First-principles data

r²SCAN+D3(BJ) run on GeIBr2 (C2/m, No. 12), 4 GPa finished: lowest q = 0 optical phonon frequency ν_opt (minus sign if imaginary) = 34.28 cm-1
GGA-PBEsol run on Zr3MoIr2 (Cmmm) finished: lowest q = 0 optical phonon frequency ν_opt (minus sign if imaginary) = 99.14 cm-1
r²SCAN run on AlSe (Pnnm) finished: lowest q = 0 optical phonon frequency ν_opt (minus sign if imaginary) = 57.72 cm-1, orientationally averaged electronic relative permittivity εr,∞ = 6.021, directionally averaged long-wavelength refractive index = 2.454
SevenNet-l3i5 (machine-learned potential) run on Ta4Mo (R-3m, No. 166), +2.25% axial strain in the [11-20] direction finished: lowest q = 0 optical phonon frequency ν_opt (minus sign if imaginary) = 91.35 cm-1